Simulation summary

Task: estimate the rev-vdW-DF2 result for Hhfac adsorbed on Ir(211) (Hhfac: hexafluoroacetylacetone (enol)).
Answer: vibrational zero-point energy change accompanying adsorption -0.01 eV, q_Bader(ads) -0.59 e, ΔΦ_ads at an area of 1.82 nm² per adsorbate 0.16 eV and highest-frequency harmonic mode of the adsorbate 3190 cm^-1